Crystal  System  Functional  Remark  Infrared intensity per cell for polarization perpendicular to the surface [km/mol]
fluorinated monoclinic HfO2(-111), with 18.3 F per nm²  band of the Hf-F stretch of F bonded to two Hf (mixed with the antisymmetric Hf-F stretch of F bonded to three Hf; the higher in wavenumber of 2 such; 9 modes per cell), lateral cell size 1.3 nm²  rev-vdW-DF2  not checked against measurements  52